Calculated properties

| Crystal | System | Theory | Remark | Quadrupole coupling C_Q of ¹⁷O [MHz] |
|---|---|---|---|---|
| amorphous InGaZnO4 quenched at 3 K/ps | O atom (bonded to 3 In; 3.84 Å from the defect) at an O vacancy holding two H (charge 0; as two H on metals; the missing O was bonded to 1 In, 1 Ga and 2 Zn; nearest metals Ga at 1.9 Å, Zn at 2.2 Å, In at 2.4 Å, Zn at 2.5 Å and Ga at 3.5 Å) | HSE06 on r2SCAN geometries | such values missed their lab check; a learned potential made the glass | 3.78 |